Within r²SCAN on HSE06 geometries, the (Sc_Hf + W_Hf) complex in baddeleyite-type HfO₂ (charge -1, spin 1, about C1 symmetry, nucleus: Sc with 7 O at 2.07 to 2.35 Å, part of the defect, 3.25 Å from the atom with the most spin) (remark: transition-metal guests' couplings missed their lab check) is found to have a ⁴⁵Sc isotropic hfc constant of 3.57 MHz and a b(⁴⁵Sc) (where A∥ = a + 2b) of 0.56 MHz.